- ScSbO₄ [I4₁/a]: AM05 electron effective mass 0.43 m_e
- strontium aluminum tantalate (Sr₂AlTaO₆) [R3̄], keeping the Ca₂AlTaO₆ lattice: DFT-PBEsol (remark: without LO-TO splitting) highest zone-center phonon 917 cm-1
- AlLaZnIn₂ [I4̄m2]: PET-MAD-S 1.6 (machine-learned potential) (remark: without LO-TO splitting) highest zone-center phonon 254 cm-1
- C38-type manganese aluminum germanide, biaxially strained by +2% in the (110) plane: DFT-r2SCAN magnetic moment 0.83 μB/atom [experiment: unstrained MnAlGe (Cu2Sb type, P4/nmm): saturation moment per atom = 0.567 μB (spontaneous moment)]
- B3PAsSb [P3m1], +1.6% uniaxial strain along [0001]: DFT-HSE06 calculated smallest direct gap 2.320 eV
- Sr₂K₂AsPO₈ [Amm2], keeping the Sr₂Ag₂AsPO₈ lattice: HSE06+BSE binding energy of the lowest direct exciton 1.491 eV, refractive index at 589 nm with excitons 1.723
- 3R-MoSe2 [R3m]: AFQMC cohesive energy 4.859 eV/atom [experiment: MoSe2 (P63/mmc): cohesive energy = 4.55 eV per atom (heats of formation)]
- TiTaSi [P4/nmm]: DFT-HSE06 (remark: doubtful: the cell is unstable against strain in DFT) elastic constant C11 181.0 GPa, elastic constant C12 219.1 GPa, elastic constant C13 90.92 GPa, elastic constant C33 369.9 GPa, elastic constant C44 80.31 GPa
- Na2SnTeO6 [R3]: SevenNet-l3i5 (machine-learned potential) elastic constant C44 16.06 GPa, Poisson's ratio (Hill average) 0.303, longitudinal speed of sound in a polycrystal 4.788 km/s, transverse speed of sound in a polycrystal 2.545 km/s, elastic Debye temperature 353.4 K
- TaCu [P4/nmm]: EAM (force field) (remark: doubtful: it relaxed to a cell whose proportions differ from the given one's by over 8%) shear modulus (Hill average) 30.30 GPa, Young's modulus (Hill average) 83.36 GPa, elastic constant C11 116.9 GPa, elastic constant C12 111.1 GPa, elastic constant C13 101.9 GPa, elastic constant C33 145.8 GPa
- ScInAl₂N₄ [P2/m]: PET-OMAD-S (machine-learned potential) bulk modulus 219 GPa
- Mn₂Ni₃Cu [P4/mmm], keeping the Mn₂Pd₃Cu lattice: HSEsol (remark: doubtful: it relaxed to a cell whose proportions differ from the given one's by over 8%) magnetic moment 0.00 μB/atom